Computed values

| compound | space group | case | theory | electron affinity [eV] |
|---|---|---|---|---|
| In2Al2NP3 | P3m1 | (11-20) surface, 9.6 Å film | DFT (r2SCAN) | 4.33 |